Simulation summary

When Cu₂NiSn (Pm) (+3% shear strain between [001] and [010]) is calculated with rSCAN, the density of states within about 0.2 eV of the Fermi level is 0.433 states/eV per atom, the energy relative to the unstrained cell is 1.881 meV/atom and the shear stress is 1.485 GPa. When hexagonal close-packed aluminum is calculated with rSCAN, the density of states within about 0.2 eV of the Fermi level is 0.383 states/eV per atom and the mean Fermi velocity is 15.40 10⁵ m/s. When L11 PtCu (R-3m) is calculated with DFT-PBEsol, the density of states within about 0.2 eV of the Fermi level is 0.424 states/eV per atom and the mean Fermi velocity is 7.465 10⁵ m/s. We ran r²SCAN+D3(BJ) on LaIn₃ (Pm3̄m) and found that its density of states within about 0.2 eV of the Fermi level is 0.501 states/eV per atom. We ran WC on SnHgSeTe (Pmm2) (-3% uniaxial strain along [001]) and found that its density of states within about 0.2 eV of the Fermi level is 0.213 states/eV per atom and its mean Fermi velocity is 6.683 10⁵ m/s. We ran DFT-r2SCAN on AlPN₂ (P6̄m2) and found that its density of states within about 0.2 eV of the Fermi level is 0.360 states/eV per atom. When CoCu3Al5 (P2/m) is calculated with DFT-PBE, the density of states within about 0.2 eV of the Fermi level is 0.438 states/eV per atom, the spin polarisation near the Fermi level is -14.11 % and the largest spin moment on one atom is 0.618 μB. We ran DFT-PBEsol on a sheet of HfSnS2Se2 (-1.5% biaxial strain in its plane) and found that its density of states within about 0.2 eV of the Fermi level is 0.180 states/eV per atom. We ran DFT-PBEsol on a sheet of ZrTiS2Se2 (+2% uniaxial strain along a shortest lattice vector, other dimensions held) (remark: doubtful) and found that its density of states within about 0.2 eV of the Fermi level is 0.100 states/eV per atom. We ran DFT-PBE on BaLuAl4Ge4 (P2/m) and found that its density of states within about 0.2 eV of the Fermi level is 0.229 states/eV per atom. We ran DFT-PBEsol on hexagonal Pd₂Ge (+3% biaxial strain in the (0001) plane, other dimensions held) and found that its density of states within about 0.2 eV of the Fermi level is 0.237 states/eV per atom, its energy relative to the unstrained cell is 29.57 meV/atom and its mean in-plane stress, positive in tension is 10.13 GPa. We ran DFT (LDA) on VNbAl6 (C2/m) (at 8 GPa) (remark: doubtful) and found that its density of states within about 0.2 eV of the Fermi level is 0.159 states/eV per atom. We ran DFT-r2SCAN on InGaAs2 (P4/mmm) (on the lattice of InGaSb2) and found that its density of states within about 0.2 eV of the Fermi level is 0.382 states/eV per atom and its mean Fermi velocity is 8.982 10⁵ m/s. When IrCu (Cmmm) is calculated with WC, the density of states within about 0.2 eV of the Fermi level is 1.054 states/eV per atom and the mean Fermi velocity is 3.935 10⁵ m/s. When Ru₃Ga (I4/mmm) (on the lattice of Mn3Ga) is calculated with DFT (LDA), the density of states within about 0.2 eV of the Fermi level is 1.042 states/eV per atom and the mean Fermi velocity is 3.847 10⁵ m/s. When CuCo₂Pd (P4mm) is calculated with DFT-PBE, the density of states within about 0.2 eV of the Fermi level is 0.901 states/eV per atom, the mean Fermi velocity is 3.252 10⁵ m/s, the spin polarisation near the Fermi level is -60.96 % and the largest spin moment on one atom is 1.785 μB.